Computed values

At the r2SCAN + spin-orbit coupling level, orthorhombic CaSnN2 in Pna2_1 shows a VB spin splitting of 0.00 meV and a magnitude of the conduction-band spin splitting of 0.00 meV.
At the r2SCAN + spin-orbit coupling level, trigonal Ca4V2O9 in P-3c1 shows a VB spin splitting of 0.00 meV, a valence-band linear Rashba/Dresselhaus spin-splitting coefficient of 0.00 eV Å, a magnitude of the conduction-band spin splitting of 0.00 meV and a k-linear conduction-band spin-splitting coefficient of 0.00 eV Å.
According to r2SCAN + spin-orbit coupling, monoclinic Cd5ZnO6 in C2/m has a VB spin splitting of 0.00 meV, a valence-band linear Rashba/Dresselhaus spin-splitting coefficient of 0.00 eV Å, a magnitude of the conduction-band spin splitting of 0.00 meV and a k-linear conduction-band spin-splitting coefficient of 0.00 eV Å.
At the r2SCAN + spin-orbit coupling level, trigonal K3TcO5 in P3_121 shows a VB spin splitting of 3 meV and a magnitude of the conduction-band spin splitting of 2 meV.